DFT results

PW91 predicts that tin at the antimony position (Sn(Sb)) (next to 1 S) in a sheet of ordered Sb2S1.5Te1.5 (1 out of 8) (remark: doubtful) has a M_tot per cell of 0.333 μ_B and a highest spin moment of any atom of 0.056 μ_B.
LDA predicts that gold at the palladium position (Au(Pd)) in Fe2PdPt [#65] (with 12.5% gold) (remark: doubtful: differences from other cells or methods may come from unequal k-meshes, smearings or other settings) has a M_tot per cell of 51.56 μ_B and a highest spin moment of any atom of 2.830 μ_B.
LDA gives nitrogen at the oxygen position (N(O)) in CdH2I3ORb [#9] (1 out of 4) a M_tot per cell of 1 μ_B and a highest spin moment of any atom of 0.772 μ_B.
PBE gives a neutral tungsten-on-sulfur antisite (W(S)) in SSeW [#187] (cell size N_atoms = 24) a M_tot per cell of 2 μ_B and a highest spin moment of any atom of 1.815 μ_B.
HSE06 predicts that bromine at the sulfur position (Br(S)) in Al2CS [#160] (1 out of 7) (remark: doubtful) has a M_tot per cell of 0.250 μ_B and a highest spin moment of any atom of 0.006 μ_B.
PBEsol gives nitrogen at the oxygen position (N(O)) (next to 1 W) in ordered W0.5Mo0.5O3 [#99] (1 out of 24) a M_tot per cell of 1 μ_B and a highest spin moment of any atom of 0.362 μ_B.
LDA predicts that a neutral tin vacancy (V(Sn)) in MoSn2 [#180] (cell size N_atoms = 27) (remark: doubtful) has a M_tot per cell of 0.433 μ_B and a highest spin moment of any atom of 0.052 μ_B.
PBE gives a neutral Bi vacancy in BiFe2AlO6 [R3] (40-atom cell) a M_tot per cell of 3 μ_B and a highest spin moment of any atom of 3.492 μ_B.
PBE+D3(BJ) predicts that bromine at the selenium position (Br(Se)) in a sheet of ordered AlSe0.5S0.5 (1 out of 9) (remark: doubtful) has a M_tot per cell of 1 μ_B.
PBE gives a neutral lithium vacancy (V(Li)) (next to 6 Cl) in ordered LiCl0.8Br0.2 [#139] (cell size N_atoms = 50) (remark: doubtful) a M_tot per cell of 0.313 μ_B and a highest spin moment of any atom of 0.030 μ_B.
PBEsol+U gives a neutral manganese vacancy (V(Mn)) in Li2MnN2 [#164] (cell size N_atoms = 45) a M_tot per cell of 20 μ_B and a highest spin moment of any atom of 3.271 μ_B.
PBE0 predicts that a neutral F interstitial in AgHF2 [R-3m] (52-atom cell) has a M_tot per cell of 1 μ_B and a highest spin moment of any atom of 0.112 μ_B.
PBE+D3(BJ) gives a neutral selenium vacancy (V(Se)) (site 1 of 6) in ordered Hf0.75Zr0.25Se1.5Te0.5 [#6] (cell size N_atoms = 24) (remark: doubtful: the moment doesn't fit the electron count, so bands are partly filled on this k-mesh) a M_tot per cell of 1.016 μ_B and a highest spin moment of any atom of 0.157 μ_B.
PBE predicts that Nb substituting for Hf in Pb2HfTiO6 [Amm2] (1 in 4) (remark: doubtful) has a M_tot per cell of 0.327 μ_B and a highest spin moment of any atom of 0.076 μ_B.
r2SCAN gives a neutral Cd vacancy (site 1 of 2) in BaSrCd4P4 [C2/m] (30-atom cell) (remark: doubtful: the moment doesn't fit the electron count, so bands are partly filled on this k-mesh) a M_tot per cell of 0.573 μ_B and a highest spin moment of any atom of 0.108 μ_B.
rSCAN gives nitrogen at the oxygen position (N(O)) (site 3 of 5) in NbO5Ta [#6] (with 20% nitrogen) a M_tot per cell of 1 μ_B and a highest spin moment of any atom of 0.269 μ_B.